WMoTeSe3 (Pmn21) | r²SCAN+rVV10 | cell volume per atom: 21.9 Å^3/atom
AlTiN2 (R-3m) | r²SCAN+rVV10 | cell volume per atom: 8.9 Å^3/atom